AgW5 (Cmmm) | DFT-r2SCAN | atomic volume 16.2 A^3/atom
CsRbK4Te2H2 (I4/mmm) | DFT (LDA) | electron effective mass 0.43 m₀
PtSrH2 (R-3m), on the lattice of BaPtH2 | DFT-HSE06 | calculated E_gap 2.20 eV
TiHf3CN3 (Pmm2) | PET-OMAD-S (machine-learned potential) | lowest optical phonon frequency at Γ (imaginary shown as negative) 118.8 cm-1
NbZrSiC (P6_3mc), on the lattice of ZrNbAlC | DFT-r2SCAN | N(E) within ~0.2 eV of EF 0.378 states/eV per atom
B3GaAlSb5 (R3m) | DFT-r2SCAN | formation energy per atom 0.27 eV per atom
Be4Te3O (P-43m) | SevenNet-0 (machine-learned potential) (remark: without LO-TO splitting) | highest phonon wavenumber at q = 0 (without LO–TO splitting) 686 cm-1
anatase-type TaNO | DFT-HSE06 (remark: doubtful: it includes the strain energy of another functional's geometry) | formation energy per atom -1.97 eV per atom
ordered PdIn0.5Al0.5 (P4/mmm) | DFT-HSE06 | ΘD (elastic) 303.8 K
PdNiTi4 (Cmmm), on the lattice of Ti4PdAu | DFT-r2SCAN | lowest optical phonon frequency at Γ (imaginary shown as negative) -64.72 cm-1
ordered Ga0.4Al0.6N (I4/mmm), at 8 GPa | PET-OMAD-S (machine-learned potential) | direction-averaged lattice contribution to the thermal conductivity at room temperature 29.60 W/mK | κL perpendicular to c at room temperature 31.94 W/mK | isotopically pure lattice thermal conductivity κ_pure at room temperature, averaged over x, y and z 29.80 W/mK
ordered In0.25Ga0.75Te0.5Se0.5 (R3m), -1% biaxial strain in the (0001) plane | HSE06+D3(BJ) | calculated Eg^dir 1.031 eV | energy relative to the unstrained structure 1.747 meV per atom | half-trace of the in-plane stress tensor (compression negative) -1.056 GPa
potassium orthovanadate (K3VO4) (I-42m), -2% biaxial strain in the (001) plane | DFT-PBEsol | energy relative to the unstrained structure 1.886 meV per atom | half-trace of the in-plane stress tensor (compression negative) -0.801 GPa
ordered YIn1.5Ga1.5N4 (P3m1) | PET-MAD-S 1.6 (machine-learned potential) | elastic constant C44 31.00 GPa | VRH Poisson's ratio 0.346 | longitudinal acoustic velocity (polycrystalline average) 5.856 km/s | polycrystalline transverse sound velocity 2.840 km/s | ΘD (elastic) 388.4 K
CdCaSe2 (R-3m), on the lattice of CaMgSe2 | WC | calculated Eg^dir 1.922 eV
W5AlTa4 (P4/mmm), +1% biaxial strain in the (001) plane | DFT-HSE06 (remark: without LO-TO splitting) | highest phonon wavenumber at q = 0 (without LO–TO splitting) 347 cm-1